{"compound": "(111) TiV2O4 surface", "space_group": "Fd-3m", "system": "a half layer of V termination above 4 O", "method": "r2SCAN+U", "empty surface states below conduction bottom [eV]": 0.56, "tensile surface stress averaged over directions [N/m]": 0.5}